Simulation summary

zinc-blende MnSe in F-43m
functional: DFT (r2SCAN)
VB1–VB2 splitting in the spin channel of the VBM: 0.00 eV

CePtIn in P-62m
functional: DFT (r2SCAN)
saturation magnetic polarisation Js: 0.17 T
spin polarization ratio at the Fermi level: 45 %

MgZnPdF6 in No. 163
functional: DFT (r2SCAN)
conduction-band effective mass parallel to the ab plane: 29 m0

La2Pd2In in No. 71
functional: DFT (r2SCAN)
ρλ product along the least favorable axis: 16.6 ×10⁻¹⁶ Ω m²

MnPS3 in No. 12
functional: r2SCAN+rVV10
manganese 3d occupation number per atom: 5.3
Mn 3d-band center vs. VBM (occupied states): -2.68 eV
phosphorus 3p occupation number per atom: 2.9
sulfur 3p occupation number per atom: 4.6
S 3p-band center vs. VBM (occupied states): -3.16 eV

Mn3O4F2 in Cm
functional: r2SCAN+U
me* along b: 3.4 m0
me* at 4° from the ab-plane normal: 5.9 m0
electron effective mass along a direction 4° from [100]: 6.2 m0

EuDyCuS3 in Pnma
functional: DFT (r2SCAN)
remark: 4f levels left out; 4f moments left out
band-gap shift per unit pressure: -10.9 meV/GPa
calculated band gap volume deformation potential: 0.66 eV
calculated derivative of the smallest direct gap with respect to ln V: 0.65 eV
fractional change in magnetic moment per fractional change in volume: 0.04
bulk modulus −V(∂P/∂V): 60.6 GPa

Ag2Au2Zn3 in No. 12
functional: DFT (r2SCAN)
C44: 48.4 GPa
C55: 26.5 GPa
C66: 40.3 GPa
C15: -7.0 GPa
C25: -0.7 GPa
C35: 12.3 GPa